Calculated properties

Within r2SCAN+rVV10, HfTaS2Se2 [Cm] is found to have an average bond length from S to its 3 closest atoms of 2.505 Å.
Mg2RuCu [P4/mmm] was studied in rMS-RPBEl (remark: doubtful: it includes the strain energy of another functional's geometry), where its formation energy from the elements equals 0.03 eV atom⁻¹.
Co3Ni3Cu2 [Pmm2] (superlattice, 1/1 stacking) was studied in r²SCAN, where its net spin moment equals 0.93 μ_B/atom.
Within GGA-PBEsol, Rh6IrPt [P4/mmm] (superlattice, 1/1 stacking) is found to have an average volume per atom of 13.7 Å³/atom.
Within MACE-MPA-0 (machine-learned potential), MnCoGe [P63/mmc] is found to have an average volume per atom of 12.6 Å³/atom.
NaLiTi2S4 [P21/m] (superlattice, 2/2 stacking) was studied in GGA-PBEsol, where its calculated band gap equals 0.00 eV.
LaAg2AlPb [I4mm] (superlattice, 1/1 stacking) was studied in PET-OMat-S (machine-learned potential), where its average volume per atom equals 24.1 Å³/atom.
Within rMS-RPBEl, Ti2WAl2Ga [C2/m] is found to have an average volume per atom of 16.2 Å³/atom.